{"compound": "beryllium cadmium selenide BeCdSe2", "space_group": "Pmn21, No. 31", "method": "DFT-PBEsol", "remark": "doubtful", "reciprocal of the direction-averaged inverse hole effective mass [mₑ]": 0.711}
{"compound": "PtIn2", "space_group": "Fm-3m", "system": "-1.2% biaxial strain in the (111) plane", "method": "hybrid DFT (HSE06)", "calculated energy gap [eV]": 0.00}
{"compound": "gallium aluminum bismuth nitride Ga3AlBi3N", "space_group": "Pmm2, No. 25", "method": "hybrid DFT (HSE06)", "electronic DOS in a window of about ±0.2 eV centered on the Fermi energy [states/eV per atom]": 0.246}
{"compound": "ZnSiO3 (zinc metasilicate)", "space_group": "P-1, No. 2", "method": "MACE-MPA-0 (machine-learned potential)", "remark": "without LO-TO splitting", "highest Γ-point phonon frequency [1/cm]": 916}
{"compound": "niobium nickel silicide Nb2NiSi2", "space_group": "P4/mbm, No. 127", "method": "DFT-PBEsol", "volume per atom [Å^3/atom]": 14.1}
{"compound": "Zr2RuIn", "space_group": "P4/mmm", "system": "at 16 GPa", "method": "vdW-DF2", "lowest optical phonon frequency at Γ (imaginary shown as negative) [1/cm]": 102.5}
{"compound": "Ba2CrVSO5", "space_group": "I4mm, No. 107", "system": "lattice parameters set to Ba2CrNbSO5 values", "method": "DFT-PBEsol", "lowest optical phonon frequency at Γ (imaginary shown as negative) [1/cm]": -261.2}
{"compound": "CdZn2Se2S", "space_group": "Cc, No. 9", "method": "MS-B86bl", "reciprocal of the direction-averaged inverse hole effective mass [mₑ]": 0.286}